{"formula": "TiTaRhAl", "sg": "P4mm, No. 99", "xc": "PET-MAD-S 1.6 (machine-learned potential)", "mean atomic volume [Å³/atom]": 15.6}